DFT-r2SCAN run on GaSe2 (P1), uniaxially strained by +0.8% along [100] finished: effective mass of electrons = 0.24 m₀
DFT-PBEsol run on ZnGa3AsTe4 (P1), on the lattice of ZnIn3AsTe4 finished: effective mass of electrons = 0.07 m₀
DFT-r2SCAN run on Hg2Zn3S5 (R3m) finished: effective mass of electrons = 0.13 m₀
DFT-HSE06 run on CdMg7S6Se2 (P3m1), +2% biaxial strain in the (0001) plane finished: effective mass of electrons = 0.27 m₀
DFT-PBEsol run on NaAg2VS3Se (Cm) (remark: doubtful) finished: effective mass of electrons = 2.57 m₀
r2SCAN+D3(BJ) run on C6H6N4O2 (P-1) (remark: doubtful: the cell isn't fully relaxed) finished: effective mass of electrons = 2.67 m₀
DFT (LDA) run on In3Al2B3P8 (P222), +2% biaxial strain in (010), no Poisson relaxation finished: effective mass of electrons = 0.30 m₀
DFT-r2SCAN run on YScTl2Se4 (P1) (remark: doubtful) finished: effective mass of electrons = 1.00 m₀
DFT-r2SCAN run on InVO4 (Cmcm), +3% equibiaxial strain in (001) (remark: doubtful) finished: effective mass of electrons = 2.14 m₀
AM05 run on Ca3SnF2 (Cmcm) (remark: doubtful) finished: effective mass of electrons = 0.54 m₀
DFT (LDA) run on NaC9H7O7 (P-1), uniaxially strained by -0.5% along [001] (remark: doubtful) finished: effective mass of electrons = 8.41 m₀
r2SCAN+D3(BJ) run on C14H16Cl2N2O6 (P-1), -1.2% equibiaxial strain in (100) (remark: doubtful) finished: effective mass of electrons = 8.80 m₀
BEEF-vdW run on TiSn2SSe5 (P3m1) (remark: doubtful) finished: effective mass of electrons = 0.33 m₀
DFT-r2SCAN run on SrVAsO6 (P312) finished: effective mass of electrons = 1.11 m₀
DFT-PBEsol run on BaSr2CdTe4 (P2/m) finished: effective mass of electrons = 0.11 m₀
mBEEF run on Sn2TiO4 (P42/mbc), +3% uniaxial strain along [110] finished: effective mass of electrons = 1.25 m₀
DFT-r2SCAN run on ilmenite-type MgGeO3 (R-3) finished: effective mass of electrons = 0.36 m₀
DFT-PBEsol run on Sc2S2Se (Immm) finished: effective mass of electrons = 0.42 m₀
TASK run on Ga4SiC4 (P6_3mc) finished: effective mass of electrons = 0.28 m₀
DFT-HSE06 run on KCN5O2 (Cc), -0.5% equibiaxial strain in (001) (remark: doubtful) finished: effective mass of electrons = 5.75 m₀
DFT-r2SCAN run on K2O8IBr (I-4m2) finished: effective mass of electrons = 0.74 m₀
TM run on LaCoH6 (R-3m) finished: effective mass of electrons = 0.75 m₀
PBEsol+D3 run on CdIn4P4S (R3m), -1% equibiaxial strain in (0001) finished: effective mass of electrons = 0.06 m₀
DFT-HSE06 run on CO2 (C2/m) finished: effective mass of electrons = 1.13 m₀